First-principles data

Formula & Case & Functional & Remark & Net Rh growth per cycle (100 °C) [atoms/nm²] & Net Rh growth per cycle (200 °C) [atoms/nm²] \\
\hline
Rh thermal ALD process CpRh(CO)2/N$_{2}$O on Rh(111) & doses: 10 Pa for 2 s then 100 Pa for 10 s, with 5 s purges & a mean-field microkinetic model on r²SCAN+rVV10//rev-vdW-DF2 (worse than guessing on published processes) & this model missed its lab check; the model has no sink for the precursor's carbon, so any that stays limits growth; the slab's lower magnetic state isn't used; no growth of Rh, with solid C favoured; that may be false, as this functional puts deposition too far uphill; not yet steady & 0.057 & 0.029 \\